Crystal; Symmetry; Case; Functional; Result
CdHgPCl; Pmm2; +2.4% biaxial strain in the (010) plane; PBEsol+D3; CBM effective mass 0.18 mₑ
VNbO4; P-421m; -; PBEsol; volume 10.8 A^3/atom
MgHgAs2O7; C2; -; PBEsol; formation energy -1.39 eV atom⁻¹
indium monoantimonide (InSb); #71; (100)-plane biaxial strain: -1%; PBEsol; "electronic DOS in a window of about ±0.2 eV centered on the Fermi energy 0.398 states/eV per atom; ⟨v_F⟩ 12.54 10⁵ m/s; E_strained − E_unstrained 2.463 meV per atom; ⟨σ_∥⟩ (tension positive) -1.043 GPa"
Li2TaNbO6; #38; (100)-plane biaxial strain: +1.5%; PBE; "cell parameter a 5.633 Å; cell length b 6.735 Å; c-axis length 7.748 Å; crystallographic density D_x 4.336 g/cc; ⟨d_NN⟩ 1.917 Å; shortest bond length from Li to its first coordination sphere 2.003 Å"
SnGeSi; #12; (001)-plane biaxial strain: -0.5%; SevenNet-l3i5 (machine-learned potential); volume 25.7 A^3/atom
Ta2Si3C5; #119; +1.6% biaxial strain in (001), no Poisson relaxation; PBEsol; "electronic DOS in a window of about ±0.2 eV centered on the Fermi energy 0.424 states/eV per atom; E_strained − E_unstrained 8.401 meV per atom; ⟨σ_∥⟩ (tension positive) 6.913 GPa"
zirconium(III) nitride (ZrN); #194; (11-20)-plane biaxial strain: -0.5%; r2SCAN; lowest zone-centre optic mode frequency (negative when imaginary) 180.1 cm⁻¹
MnFe2Co; #12; -1.2% uniaxial strain parallel to [100]; PBE; magnetic moment 2.04 μB per atom
Sc2InAlN4; #65; +2% uniaxial strain parallel to [100]; PBE; "distance from indium to the furthest atom in its first coordination sphere 2.385 Å; average strain perpendicular to the loading direction -0.411 %"
ordered In0.5Ga0.5N; #156; (10-10)-plane biaxial strain: +1%; PBEsol; "E_strained − E_unstrained 2.188 meV per atom; ⟨σ_∥⟩ (tension positive) 2.854 GPa"
Cs2Cu2Cl3Br3; #8; -; PBEsol; formation energy -1.11 eV atom⁻¹